amorphous In2O3, O atom (neighbours In at 2.00 Å (which has 5 O), In at 2.08 Å (6 O), In at 2.11 Å (5 O)), defect-free, quenched sample 7, 1 eV broadening, energy scale calibrated to ZnO's measured peak; LAK with a full core hole on r2SCAN geometries (remark: not checked against measurements; a learned potential made the glass); oxygen K-edge photoabsorption cross section at peak 1 of 3 0.70 Mb; X-ray absorption cross-section σ at the 2nd of 3 O K-edge peaks 0.92 Mb; peak absorption cross section σ_peak at the oxygen K edge (3rd peak out of 3) 0.58 Mb
Si–H oxidation reaction between SiH(OH)2-H and H2O2 in water, microsolvated by 3 additional waters, 1 mol/L etchant, concerted oxidation; PBE0-D3(BJ)/SMD//B3LYP-D4 (remark: this method missed its lab check); maximum Gibbs energy rise from the reactants or any minimum to a later transition state at 25 °C 108.7 kJ mol⁻¹; base-10 logarithm of the per-bond Eyring rate in s⁻¹ at 25 °C and an etchant concentration of 1 mol L⁻¹ -6.3
Zr on Si's site near the interface of orthorhombic Hf0.5Zr0.5O2(100) on amorphous SiO2, 1.1 Å into the amorphous SiO2 from interface 1, at a site bonded to 4 O; TASK (remark: one site in one model; shallow levels aren't counted); lowest-energy charge state with the Fermi level at the valence-band maximum of orthorhombic Hf0.5Zr0.5O2 2 e; stable charge q for E_F at the CBM of orthorhombic Hf0.5Zr0.5O2 -1 e
Mo substituting for Al at the coincidence interface of NiAl(110) with bcc Ta(110), most stable site, one solute atom per 0.70 nm², matched at 2:3 surface cells, rotated by 0°, Ta strained by 0.1% and 0.1%; r2SCAN (remark: an idealized interface, with no sites tried inside the Ta); shortest Mo–Ni interatomic distance involving the solute 2.49 angstrom; shortest Mo–Ta interatomic distance involving the solute 2.56 angstrom; shortest Mo–Al interatomic distance involving the solute 2.86 angstrom; Bader charge of the Mo solute 0.07 e; Hirshfeld-partitioned magnetic moment of solute Mo 0.00 μ_B; volume of the Voronoi polyhedron around the Mo solute 13.7 Å^3
p(2×2)-O/Ir(111) (0.25 ML, fcc hollow), surface Ir atom (bonded to O and 9 Ir, and to Cl of the adsorbate; 1.2 Å below the adsorbate-free surface's top heavy atom) beside reacted MoOCl4 (split into Cl3MoO (on Ir and O) and Cl (on Ir)), surface coverage 0.98 nm⁻²; PBEsol ΔSCF on r2SCAN+rVV10 geometries (remark: its lab check passed, but had no case like this; other products may be lower); Ir 4f7/2 core-level binding energy relative to E_F (calibrated against one experimental peak) 60.74 eV; ΔBE(Ir 4f7/2) vs. the substrate peak -0.07 eV
SiH2CH3 adsorbed at 1.8 C6H6 nm⁻² precoverage on the Si-terminated tetragonal MoSi2(112) surface, simulation cell of 1.65 nm² in the surface plane; rev-vdW-DF2; shortest bond from adsorbate Si to surface Si 2.37 angstrom; d(C–H) in the adsorbate 1.10 angstrom; d(C–Si) in the adsorbate 1.89 angstrom; longest Si-H bond length in the adsorbate 1.51 angstrom
nickel monoaluminide (NiAl) [#221], vacancy-mediated migration of calcium, Ca_Ni + V_Ni start, lowest-energy pair with Ca on the Al site, rich limits from the elemental phases or spontaneous vacancy formation, competing phases ignored; PBEsol on r2SCAN geometries (remark: the same calculation in r2SCAN missed its lab check; may not be converged with the cell's size; an upper bound; diffusion in real samples may be far faster); Q with thermal equilibrium vacancies (Ni-rich limit) 3.65 eV; Q with thermal equilibrium vacancies (Al-rich limit) 2.53 eV
amorphous HfO2 on monolayer WS2, O atom (bonded to 4 Hf at 2.11 to 2.34 Å; 2.4 Å from the defect's centre; 4.7 Å into the amorphous HfO2 from the interface) at an O vacancy (charge +2; 5.2 Å into the amorphous HfO2 from the interface) in a stack; PBEsol ΔSCF on HSE06+D3(BJ) geometries (remark: atoms' shifts narrowly missed their lab check; one small model of the interface; includes a wider rearrangement of the stack); XPS binding-energy shift of O 1s from the same atom's defect-free value 0.87 eV; O 1s binding-energy shift excluding final-state screening, vs. the same atom with no defect 0.93 eV; final-state term of ΔE_B(O 1s) relative to the same atom in the defect-free model -0.06 eV